Calculated properties

| crystal | symmetry | case | method | DOS near EF (about ±0.2 eV) [states/eV per atom] | spin polarisation in the vicinity of the Fermi level [%] | largest local spin magnetic moment μ_spin [μB] |
|---|---|---|---|---|---|---|
| KCoBr3 | P63/mmc | moments aligned ferromagnetically | PBEsol | 0.925 | -62.76 | 2.250 |